tetragonal intermetallic Y2AgIn2 (space group P4/mbm) by r2SCAN meta-GGA -> V/N 25.5 Å³/atom
orthorhombic intermetallic Hf3Ni2Rh (space group Cmmm) by r2SCAN meta-GGA -> V/N 16.3 Å³/atom
monoclinic RuBr4F6 (space group P21/c) by r2SCAN+rVV10 -> V/N 19.3 Å³/atom
MgAu2Ga3 (space group Immm) by r2SCAN meta-GGA -> V/N 18.2 Å³/atom
Li2Ge2O5 (space group Ccc2) by r2SCAN meta-GGA -> V/N 12.5 Å³/atom
tetragonal intermetallic TiZn2Ga (space group P4/mmm) by r2SCAN meta-GGA -> V/N 14.7 Å³/atom
tetragonal intermetallic Mg2Ga8Al (space group P4/mmm) by r2SCAN meta-GGA -> V/N 18.2 Å³/atom
tetragonal zirconium rhodium zinc silicide ZrRh4Zn2Si (space group P4/mmm) by r2SCAN meta-GGA -> V/N 14.0 Å³/atom
tetragonal intermetallic NiRh6Ir (space group P4/mmm) by r2SCAN meta-GGA -> V/N 13.5 Å³/atom
tetragonal vanadium oxide V3O7 (space group I4/mmm) by r2SCAN+U -> V/N 11.6 Å³/atom
monoclinic thallium indium bromide TlIn2Br4 (space group C2/m) by r2SCAN+rVV10 -> V/N 35.8 Å³/atom
tetragonal intermetallic CrRhPt (space group I4mm) by r2SCAN meta-GGA -> V/N 14.0 Å³/atom
hexagonal intermetallic BaPt5 (space group P6/mmm) by r2SCAN meta-GGA -> V/N 19.4 Å³/atom
Sc3Fe4Ge2Si2 (space group Immm) by r2SCAN meta-GGA -> V/N 15.3 Å³/atom
orthorhombic intermetallic Ca2Cu2Sn (space group Immm) by r2SCAN meta-GGA -> V/N 21.9 Å³/atom
monoclinic cesium rubidium thallium bromide CsRb2Tl3Br6 (space group C2/m) by r2SCAN+rVV10 -> V/N 39.1 Å³/atom